{"formula": "Zn2Si2PSbAs2", "sg": "C2, #5", "xc": "PET-MAD-S 1.6+D3(BJ) (machine-learned potential)", "formation energy per atom [eV per atom]": -0.2}
{"formula": "Al2CuSr", "sg": "R-3m, #166", "case": "Ca substitutional on Sr, site fraction 1/8", "xc": "MACE-MPA-0 (machine-learned potential)", "energy of substitution [eV]": 0.1}
{"formula": "BiInS2 (0 1 0) surface", "sg": "C2/m, #12", "case": "slab thickness = 9.3 Å", "xc": "HSE06", "theoretical VBM–CBM gap [eV]": 0.3}
{"formula": "Al3InAs2Sb2", "sg": "Cmm2, #35", "case": "neutral Sb antisite on the In site, 32-atom cell, μi = μi(pure element)", "xc": "LDA", "remark": "doubtful: it includes the strain energy of another functional's geometry", "E_f [eV]": 1.4}
{"formula": "CrB-type NiB", "case": "neutral interstitial He atom, boron-rich, 24 atoms/cell", "xc": "LAK", "remark": "doubtful: it includes the strain energy of another functional's geometry", "E_f [eV]": 6.2}
{"formula": "TaTi2Sn2Se10", "sg": "P3m1", "case": "As substituting for Se (site 9 of 10), 1 in 30", "xc": "r2SCAN+D3(BJ)", "DOS within ~0.4 eV of EF [states/eV per atom]": 0.344}
{"formula": "In3Pt2", "sg": "P-3m1, #164", "case": "Zn substitutional on In (11-fold site), site fraction 1/18", "xc": "HSE06", "DOS within ~0.4 eV of EF [states/eV per atom]": 0.205}
{"formula": "BaIr2Sn2", "sg": "P4/nmm", "xc": "r2SCAN+D3(BJ)-ATM", "DOS within ~0.2 eV of EF [states/eV per atom]": 0.548}
{"formula": "SnSiGe2", "sg": "Pmm2", "case": "neutral Sn-on-Si antisite (site 3 of 3), 32-atom cell", "xc": "r²SCAN", "theoretical HOMO-LUMO gap [eV]": 0.083}
{"formula": "α-PbO2-type SnO2 (1 1 0) surface", "case": "slab thickness = 3.7 Å", "xc": "MACE-MPA-0 (machine-learned potential)", "surface energy γ [J m-2]": 1.0}
{"formula": "Al5NiCo2 (1 0 0) surface", "sg": "I4mm, #107", "case": "slab thickness = 7.9 Å", "xc": "HSE12", "remark": "doubtful: it includes the strain energy of another functional's geometry", "surface energy γ [J m-2]": 1.5}
{"formula": "Cu2Pd3Sb", "sg": "P2/m, #10", "xc": "PBEsol", "lattice constant a [angstrom]": 3.971, "cell parameter along the b axis [angstrom]": 3.756, "c-axis length [angstrom]": 6.163, "ρ_calc [g/cm^3]": 10.84, "average nearest-neighbour interatomic distance [angstrom]": 2.648, "average distance from Cu to its 12 nearest neighbors [angstrom]": 2.725}
{"formula": "Na2CsF3 (0 1 0) surface", "sg": "Immm, #71", "case": "slab thickness = 6.9 Å", "xc": "SevenNet-l3i5 (machine-learned potential)", "surface energy γ [J m-2]": 0.3}
{"formula": "CuHfGe2 (1 0 1) surface", "sg": "P4/nmm, #129", "case": "slab thickness = 6.9 Å", "xc": "r2SCAN+SOC", "DOS within ~0.2 eV of EF [states/eV per atom]": 0.564}
{"formula": "MgRh2PtB", "sg": "P4/mmm", "case": "C substituting for B, 1 in 8", "xc": "PET-MAD-S 1.6 (machine-learned potential)", "energy of substitution [eV]": 1.4}
{"formula": "NbGaO4 (0 1 0) surface", "sg": "P2/c, #13", "case": "slab thickness = 5.6 Å", "xc": "HSE06", "remark": "doubtful: the cells may differ in a second way, such as a distortion that only some of them made, so their differences needn't come from the stated change", "theoretical smallest valence-to-conduction band gap at the same k-point [eV]": 5.375}
{"formula": "Zn2HgSSe2", "sg": "Cm, #8", "case": "Sb substitutional on Se (next to 2 Hg and 2 Zn), site fraction 1/12", "xc": "HSE06", "remark": "doubtful: a missing or small moment may come from starting with too little spin, or none", "theoretical largest eigenvalue gap in the neighborhood of the Fermi level [eV]": 0.720, "net spin magnetisation per cell [μB]": 0.000, "maximum spin magnetic moment on a single atom [μB]": 0.000}
{"formula": "V3Ti (1 0 0) surface", "sg": "P4/nmm, #129", "case": "slab thickness = 4.5 Å", "xc": "SevenNet-l3i5 (machine-learned potential)", "surface energy γ [J m-2]": 2.1}
{"formula": "Ni5Pt2Fe2", "case": "(100)-oriented film, thickness ≈ 12 Å, indices referred to the ordered cell, Mn substituted for the outermost Ni", "xc": "PBEsol", "WF [eV]": 5.0}
{"formula": "Ga5In3Se5S3", "sg": "P3m1, #156", "case": "As substitutional on Se (site 5 of 5), site fraction 1/15", "xc": "PBEsol+D3(BJ)", "remark": "doubtful", "theoretical largest eigenvalue gap in the neighborhood of the Fermi level [eV]": 0.363}
{"formula": "Zn3Mg6Sr2 (10-10) surface", "sg": "P-62m, #189", "case": "slab thickness = 7.4 Å", "xc": "HSE12s", "WF [eV]": 3.2}
{"formula": "TlThTe2Br (0 1 0) surface", "sg": "P21/m, #11", "case": "slab thickness = 8.9 Å", "xc": "N12", "ionization potential [eV]": 5.0}
{"formula": "Mg2Sc2Zr", "case": "(001) film, about 11 Å thick (on the ordered crystal's own axes), with Ag for the outermost Mg", "xc": "MVS", "DOS within ~0.2 eV of EF [states/eV per atom]": 0.837}
{"formula": "CoAgF4 (0 1 0) surface", "sg": "Cmmm, #65", "case": "slab thickness = 7.2 Å", "xc": "PBEsol+DMFT", "remark": "not the ground state", "largest persistent d-electron local moment in the paramagnet [μB]": 2.835, "largest instantaneous d-shell moment m_inst [μB]": 2.865}
{"formula": "NbNi2Al5", "sg": "I4/mmm", "case": "(100) surface, 7.9 Å film", "xc": "r²SCAN", "WF [eV]": 4.4}
{"formula": "AuYSi (11-20) surface", "sg": "P63mc, #186", "case": "slab thickness = 4.3 Å", "xc": "HSE06", "remark": "doubtful: it includes the strain energy of another functional's geometry", "surface energy γ [J m-2]": 1.3}
{"formula": "La4N2O3", "sg": "C2/m", "case": "neutral O vacancy (6-fold site), 45-atom cell", "xc": "r²SCAN", "average displacement of first-nearest-neighbor atoms away from the defect site [angstrom]": 0.088, "largest host-atom relaxation distance [angstrom]": 0.117}
{"formula": "Ta4Co5", "sg": "I4/mmm", "case": "(100) surface, 4.0 Å film", "xc": "HSE06", "WF [eV]": 3.7}
{"formula": "NbTa2TiC4", "sg": "I-4m2, #119", "xc": "PET-OMat-S (machine-learned potential)", "Voigt–Reuss–Hill shear modulus [GPa]": 176.1, "VRH Young's modulus [GPa]": 440.8, "elastic stiffness constant C11 [GPa]": 611.3, "elastic stiffness constant C12 [GPa]": 139.4, "elastic stiffness constant C13 [GPa]": 138.6, "elastic stiffness constant C33 [GPa]": 603.3}
{"formula": "AuBa3 (11-20) surface", "sg": "R-3m, #166", "case": "slab thickness = 6.9 Å", "xc": "LDA", "surface energy γ [J m-2]": 0.7}
{"formula": "NiZnGa", "sg": "P42/mmc", "xc": "HSE06", "DOS within ~0.4 eV of EF [states/eV per atom]": 0.288, "Voigt–Reuss–Hill shear modulus [GPa]": 56.62, "VRH Young's modulus [GPa]": 145.3, "elastic stiffness constant C11 [GPa]": 212.5, "elastic stiffness constant C12 [GPa]": 33.42, "elastic stiffness constant C13 [GPa]": 68.18}
{"formula": "ZrHf5N6", "sg": "R32, #155", "case": "neutral native N interstitial, 48-atom cell, μi = μi(pure element)", "xc": "MACE-MPA-0 (machine-learned potential)", "E_f [eV]": 3.0}